Simulation summary

At the PET-OMat-S+D3(BJ) (machine-learned potential) level, 2H-YCuO2 in P63/mmc shows a V/N of 15.2 Å³/atom.
At the HISS level, Sr6Bi3IBr2 in C2/m shows a V/N of 39.2 Å³/atom.